W2Nb2S5Se3 (space group P1), point defect Cl_Se (site 1 of 3), 1 in every 6 substituted / rVV10 / energy of substitution 0.16 eV